DFT results

| crystal | space group | system | theory | lowest zone-center optical phonon frequency (negative if imaginary) [1/cm] |
|---|---|---|---|---|
| K2AgAs | P63/mmc | - | PET-MAD-S 1.6 (machine-learned potential) | 35.58 |
| SiH | P-3m1, No. 164 | - | DFT (LDA) | 379.2 |
| Ga4P2AsSb | Cm | - | DFT (PBE) | 52.51 |
| Mo2HfN3 | P63/mmc, No. 194 | - | SevenNet-l3i5 (machine-learned potential) | 43.95 |
| Sn2Ag | Fm-3m, No. 225 | - | PET-OMat-S (machine-learned potential) | 64.93 |
| InS | C2/m, No. 12 | - | r2SCAN+rVV10 | 63.49 |
| ordered Ta0.25Nb0.75P | C2/m, No. 12 | - | PET-OMat-S (machine-learned potential) | -87.94 |
| ordered KCl0.5Br0.5 | R-3m, No. 166 | ε_biax = +2.25% in the (0001) plane, all other strains zero | DFT (PBEsol) | 79.27 |